Computed values

PBEsol on HSE06 geometries predicts that Ga on Si's site next to Ti on Si's site in 4H-SiC (P63mc) (4H polytype, charge 0, spin 1/2, on the hexagonal site of Si and the quasi-cubic site of Si, about Cs symmetry, nucleus: Si with 4 C at 1.85 to 1.90 Å, 1.85 Å from the atom with the most spin, mean of 2 alike) (remark: probably depends on the cell's size) has an atomic spin population (Voronoi partitioning) of 0.003 electrons.

HSE06 on r2SCAN geometries gives a Zn atom (bonded to 5 O; 2.90 Å from the defect) at interstitial H (charge -1; as H on metal; nearest metals Zn at 1.8 Å, In at 1.9 Å, Zn at 2.3 Å, Zn at 2.9 Å and In at 3.5 Å) in non-crystalline In-Zn oxide of metal composition In:Zn = 2:1 (remark: such values missed their lab check; a learned potential made the glass; usually not the lowest form at this charge) a ⁶⁷Zn NQCC (C_Q) of -23.6 MHz.